CCCHCH(O)O adsorbed on W(110) by rev-vdW-DF2 -> shortest interfacial C–W bond, adsorbate C to surface W 2.02 Å, shortest interfacial O–W bond, adsorbate O to surface W 2.13 Å, longest carbon-carbon bond length in the adsorbate 1.50 Å, longest C-H bond length in the adsorbate 1.10 Å, longest C-O bond length in the adsorbate 1.47 Å